We ran r2SCAN on Li₂GaVO₄ in No. 82 (remark: doubtful: two programs disagree under PBEsol) and found that its largest local magnetic moment (spin contribution) is 1.570 μ_B.